Simulation summary

| crystal | case | functional | remark | result |
|---|---|---|---|---|
| W(110)-(2×1) with 0.5 ML of O in threefold hollow sites | N atom (in C6H18N3Ti; bonded to 2 C and Ti, and to W of the surface) of the adsorbed product of the step Ti(NMe2)4 → Ti(NMe2)3* + NMe2*, coverage 0.88 per nm² | r²SCAN ΔSCF on r²SCAN+rVV10 geometries | its lab check passed, but had no case like this; the product may have lower forms | N 1s binding energy (referenced to the Fermi level, calibrated to one measured line) 398.23 eV |
| *RhCl3 → *RhCl2 + *Cl on Rh(111) predosed with boron to 23.8 atoms nm⁻² | 1.01 nm² cell | RPBE//rev-vdW-DF2 | the surface itself rearranges; the layer rearranges into a lower form than its reference; an adsorbed state may be short-lived; it may split as it lands; the layer has a lower arrangement that the search missed; the saddle has no imaginary mode on a rigid slab; counts from the reactant's rearranged layer; the saddle is mainly another motion than the bond's breaking | activation energy (Ea) relative to the adsorbed reactant state 0.01 eV |